Simulation summary

Calculations on an asymmetric Σ75 (3 -4 0)/(2 -11 10) coincidence site lattice boundary of 52.2° misorientation in CsCl-type RhAl with Rh substituted for Al (most stable configuration found, antisite areal density 1.5 nm⁻²) with DFT-PBEsol (remark: not checked against measurements) yield a mean segregation energy E_seg per antisite atom referenced to a substitutional site in bulk RhAl (negative = favorable) of -1.55 eV.